When Si0.54P0.3Ti0.16O2.15 glass is calculated with r2SCAN+rVV10 (remark: a learned potential made the glass), the harmonic heat capacity (500 K) is 0.932 J/(g K) and the harmonic heat capacity (600 K) is 0.991 J/(g K).
We ran r2SCAN+rVV10 on La0.39Hf0.32Al0.29O1.66 glass (remark: a learned potential made the glass) and found that its harmonic heat capacity (500 K) is 0.407 J/(g K) and its harmonic heat capacity (600 K) is 0.420 J/(g K).
When amorphous La40Al38Ge22 oxide is calculated with r2SCAN+rVV10 (remark: a learned potential made the glass), the harmonic heat capacity (500 K) is 0.532 J/(g K) and the harmonic heat capacity (600 K) is 0.552 J/(g K).
When As17Se83 glass is calculated with r2SCAN+rVV10 (remark: a learned potential made the glass), the harmonic heat capacity (500 K) is 0.313 J/(g K) and the harmonic heat capacity (600 K) is 0.315 J/(g K).
We ran r2SCAN+rVV10 on Ge6Se34Te60 glass (remark: a learned potential made the glass) and found that its harmonic heat capacity (100 K) is 0.185 J/(g K), its harmonic heat capacity (150 K) is 0.207 J/(g K), its harmonic heat capacity (200 K) is 0.217 J/(g K), its harmonic heat capacity (250 K) is 0.222 J/(g K), its harmonic heat capacity (300 K) is 0.225 J/(g K) and its harmonic heat capacity (400 K) is 0.227 J/(g K).
We ran r2SCAN+rVV10 on amorphous Si83Al17 oxynitride with 5% N (remark: a learned potential made the glass) and found that its harmonic heat capacity (100 K) is 0.252 J/(g K), its harmonic heat capacity (150 K) is 0.406 J/(g K), its harmonic heat capacity (200 K) is 0.537 J/(g K), its harmonic heat capacity (250 K) is 0.647 J/(g K), its harmonic heat capacity (300 K) is 0.740 J/(g K) and its harmonic heat capacity (400 K) is 0.881 J/(g K).
When a-In24.5Al6.3Ga5.9Sn2.8O60.6 is calculated with r2SCAN+rVV10 (remark: a learned potential made the glass), the harmonic heat capacity (100 K) is 0.172 J/(g K), the harmonic heat capacity (150 K) is 0.255 J/(g K), the harmonic heat capacity (200 K) is 0.320 J/(g K), the harmonic heat capacity (250 K) is 0.369 J/(g K), the harmonic heat capacity (300 K) is 0.405 J/(g K) and the harmonic heat capacity (400 K) is 0.451 J/(g K).
When Sn0.5Ge0.28W0.17Al0.05O2.145 glass is calculated with r2SCAN+rVV10 (remark: a learned potential made the glass), the harmonic heat capacity (500 K) is 0.466 J/(g K) and the harmonic heat capacity (600 K) is 0.485 J/(g K).